compound, space group, functional, result
SmCo(SeO3)2Cl, P-1, r2SCAN+U shifted to the HSE06 gap, refractive index at long wavelengths 1.87; electronic permittivity 3.50; refractive index at 589 nm 1.90; birefringence at long wavelengths 0.051; birefringence at 589 nm 0.055; Abbe number 39
C15H10BrClO, P-1, r2SCAN+rVV10 shifted to the HSE06 gap, refractive index at long wavelengths 1.93; electronic permittivity 3.73; refractive index at 589 nm 2.06; birefringence at long wavelengths 0.655; birefringence at 589 nm 0.868; onset of direct absorption at 1 per μm 3.04 eV
PbCu2F6, C2/m, r2SCAN shifted to the HSE06 gap, refractive index at long wavelengths 1.60; electronic permittivity 2.54; refractive index at 589 nm 1.61; birefringence at long wavelengths 0.065; birefringence at 589 nm 0.070; Abbe number 45
Na3LiHf2O6, C2/m, r2SCAN shifted to the HSE06 gap, refractive index at long wavelengths 1.81; electronic permittivity 3.28; refractive index at 589 nm 1.84; birefringence at long wavelengths 0.067; birefringence at 589 nm 0.072; Abbe number 47
Na4Ca2SnP4, Cc, r2SCAN+rVV10 shifted to the HSE06 gap, refractive index at long wavelengths 2.58; electronic permittivity 6.64; refractive index at 589 nm 2.89; birefringence at long wavelengths 0.063; birefringence at 589 nm 0.079; onset of direct absorption at 1 per μm 1.86 eV
PbInCl3, R-3, r2SCAN+rVV10 shifted to the HSE06 gap, refractive index at long wavelengths 2.16; electronic permittivity 4.65; refractive index at 589 nm 2.28; birefringence at long wavelengths 0.089; birefringence at 589 nm 0.151; Abbe number 12
HoYNBr3, C2/m, r2SCAN+rVV10 shifted to the HSE06 gap, refractive index at long wavelengths 2.07; electronic permittivity 4.27; refractive index at 589 nm 2.13; birefringence at long wavelengths 0.062; birefringence at 589 nm 0.072; Abbe number 23
Sn2GeS4, P21/c, r2SCAN+rVV10 shifted to the HSE06 gap, refractive index at long wavelengths 2.79; electronic permittivity 7.78; refractive index at 589 nm 3.08; birefringence at long wavelengths 0.085; birefringence at 589 nm 0.114; onset of direct absorption at 1 per μm 2.54 eV
Na2PbHfTe4, P2/m, r2SCAN+rVV10 shifted to the HSE06 gap, refractive index at long wavelengths 3.18; electronic permittivity 10.1; refractive index at 589 nm 4.37; birefringence at long wavelengths 0.544; birefringence at 589 nm 2.329; onset of direct absorption at 1 per μm 1.20 eV
PbMgS2, R-3m, r2SCAN shifted to the HSE06 gap, refractive index at long wavelengths 2.86; electronic permittivity 8.20; refractive index at 589 nm 3.18; birefringence at long wavelengths 0.226; birefringence at 589 nm 0.377; onset of direct absorption at 1 per μm 2.70 eV
RaV2(P2O7)2, P-1, r2SCAN+U shifted to the HSE06 gap, refractive index at long wavelengths 1.66; electronic permittivity 2.74; refractive index at 589 nm 1.67; birefringence at long wavelengths 0.039; birefringence at 589 nm 0.046; Abbe number 43
TlWOCl4, C2/m, r2SCAN+U+rVV10 shifted to the HSE06 gap, refractive index at long wavelengths 2.31; electronic permittivity 5.34; refractive index at 589 nm 2.54; birefringence at long wavelengths 0.163; birefringence at 589 nm 0.211; onset of direct absorption at 1 per μm 2.32 eV